Calculated properties

With HSE06 on r2SCAN+rVV10 geometries, we obtain for Lu-doped orthorhombic Pbcn HfO$_{2}$ with 6.25% of cation sites doped and charge-compensating O vacancies on 1.56% of O sites (clamped to the polar phase's (001) plane at -2% biaxial strain, in its own lowest orientation, one quasi-random Hf30Lu2O63 cell) (remark: not checked against measurements) a highest filled level relative to the polar Pca21 film's (aligned at the anions) of -0.35 eV and a lowest empty level relative to the polar Pca21 film's (aligned at the anions) of -0.07 eV.